DFT results

With HSE06 on r2SCAN+rVV10 geometries, we obtain for 8 Be_Mg in 16-formula-unit wurtzite MgO (one quasi-random cell, stress-free) (remark: not checked against measurements; the rock-salt cell is probably only metastable; the rock-salt cell is far from its ideal form; the wurtzite cell's phonons weren't tested) an energy relative to the B1 phase of -61.9 meV per formula unit.